{"compound": "normal spinel magnesium aluminate", "system": "mercury atom occupying an aluminum lattice site (Hg_Al), 1 in every 16 substituted", "method": "TM", "cell spin magnetic moment [μ_B]": 1, "highest spin moment of any atom [μ_B]": 0.186}